Simulation summary

* H-Si(111) with one Si-H bond on each topmost Si atom, recoil ejection of SiH from the surface, kick 25° from the outward normal at a random open azimuth to the group SiH as a whole, which has 3 Si-Si bonds to the surface and whose Si lies 1.50 Å below the highest atom, 1.15 nm² cell at 0 K, one trajectory after a recoil of 10.03 eV: r2SCAN molecular dynamics rise in potential energy 93.36 fs into the simulation 7.59 eV, rise in potential energy 119.26 fs into the simulation 7.45 eV, rise in potential energy 149.94 fs into the simulation 7.25 eV